Simulation summary

At the PBEsol + Boltzmann transport with a constant mean free path level, 1T-PdTe2 (r2SCAN structure) (remark: the same calculation in r2SCAN missed its lab check; without dispersion, so weakly bound layers or chains may lie too far apart) shows an ordinary weak-field Hall coefficient at 295 K (negative if electron-like) (field along a) of -4.24 ×10⁻¹⁰ m³/C, an ordinary weak-field Hall coefficient at 295 K (negative if electron-like) (field along c) of -4.65 ×10⁻¹⁰ m³/C and an ordinary weak-field Hall coefficient at 295 K (negative if electron-like) (averaged over directions) of -4.38 ×10⁻¹⁰ m³/C. According to PBEsol + Boltzmann transport with a constant relaxation time, Heusler YAu2In in Fm-3m, cubic (r2SCAN structure) (remark: the same calculation in r2SCAN missed its lab check on Hall coefficients for a constant mean free path; the mean Hall coefficient's sign depends on the scattering that is assumed) has an ordinary weak-field Hall coefficient at 295 K (negative if electron-like) of 0.020 ×10⁻¹⁰ m³/C. At the r²SCAN + Boltzmann transport with electron-phonon scattering level, C54 TiGe2 (axes a < b < c) (remark: this method missed its lab check on Hall coefficients for a constant mean free path) shows an ordinary weak-field Hall coefficient at 295 K (negative if electron-like) (field along a) of -0.399 ×10⁻¹⁰ m³/C, an ordinary weak-field Hall coefficient at 295 K (negative if electron-like) (field along b) of -1.13 ×10⁻¹⁰ m³/C, an ordinary weak-field Hall coefficient at 295 K (negative if electron-like) (field along c) of -0.997 ×10⁻¹⁰ m³/C, an ordinary weak-field Hall coefficient at 295 K (negative if electron-like) (averaged over directions) of -0.840 ×10⁻¹⁰ m³/C and a phonon-limited Hall mobility at 295 K (from the means over directions) of 6.1 cm²/(V s). At the PBEsol + Boltzmann transport with a constant mean free path level, orthorhombic BaCuSn2 in Cmcm, orthorhombic (r2SCAN structure, axes c < a < b) (remark: the same calculation in r2SCAN missed its lab check; so anisotropic that a polycrystal's value can lie far from the mean) shows an ordinary weak-field Hall coefficient at 295 K (negative if electron-like) (field along a) of 3.03 ×10⁻¹⁰ m³/C, an ordinary weak-field Hall coefficient at 295 K (negative if electron-like) (field along b) of 0.816 ×10⁻¹⁰ m³/C, an ordinary weak-field Hall coefficient at 295 K (negative if electron-like) (field along c) of -4.79 ×10⁻¹⁰ m³/C and an ordinary weak-field Hall coefficient at 295 K (negative if electron-like) (averaged over directions) of -0.315 ×10⁻¹⁰ m³/C. According to HSE06 + Boltzmann transport with a constant relaxation time, hexagonal YAuIn in P-62m, hexagonal (r2SCAN structure) (remark: the same calculation in r2SCAN missed its lab check on Hall coefficients for a constant mean free path; so anisotropic that a polycrystal's value can lie far from the mean) has an ordinary weak-field Hall coefficient at 295 K (negative if electron-like) (field along a) of 3.43 ×10⁻¹⁰ m³/C, an ordinary weak-field Hall coefficient at 295 K (negative if electron-like) (field along c) of 72.1 ×10⁻¹⁰ m³/C and an ordinary weak-field Hall coefficient at 295 K (negative if electron-like) (averaged over directions) of 26.3 ×10⁻¹⁰ m³/C. At the LAK + Boltzmann transport with a constant relaxation time level, hexagonal TiP in P6_3/mmc, hexagonal (r2SCAN structure) (remark: the same calculation in r2SCAN missed its lab check on Hall coefficients for a constant mean free path; the mean Hall coefficient's sign depends on the scattering that is assumed) shows an ordinary weak-field Hall coefficient at 295 K (negative if electron-like) (field along a) of 1.76 ×10⁻¹⁰ m³/C, an ordinary weak-field Hall coefficient at 295 K (negative if electron-like) (field along c) of -1.51 ×10⁻¹⁰ m³/C and an ordinary weak-field Hall coefficient at 295 K (negative if electron-like) (averaged over directions) of 0.667 ×10⁻¹⁰ m³/C. According to r²SCAN + Boltzmann transport with a constant relaxation time, B33 TiNi (r2SCAN structure, axes a < c < b) (remark: this method missed its lab check on Hall coefficients for a constant mean free path) has an ordinary weak-field Hall coefficient at 295 K (negative if electron-like) (field along a) of -7.11 ×10⁻¹⁰ m³/C, an ordinary weak-field Hall coefficient at 295 K (negative if electron-like) (field along b) of 2.04 ×10⁻¹⁰ m³/C, an ordinary weak-field Hall coefficient at 295 K (negative if electron-like) (field along c) of -4.40 ×10⁻¹⁰ m³/C and an ordinary weak-field Hall coefficient at 295 K (negative if electron-like) (averaged over directions) of -3.15 ×10⁻¹⁰ m³/C. At the RPBE + Boltzmann transport with electron-phonon scattering level, hexagonal SrAlSi in P-6m2, hexagonal (remark: the same calculation in r2SCAN missed its lab check on Hall coefficients for a constant mean free path; the functionals disagree on the Hall coefficient's sign) shows an ordinary weak-field Hall coefficient at 295 K (negative if electron-like) (field along a) of 1.60 ×10⁻¹⁰ m³/C, an ordinary weak-field Hall coefficient at 295 K (negative if electron-like) (field along c) of -2.28 ×10⁻¹⁰ m³/C, an ordinary weak-field Hall coefficient at 295 K (negative if electron-like) (averaged over directions) of 0.308 ×10⁻¹⁰ m³/C and a phonon-limited Hall mobility at 295 K (from the means over directions) of 0.52 cm²/(V s).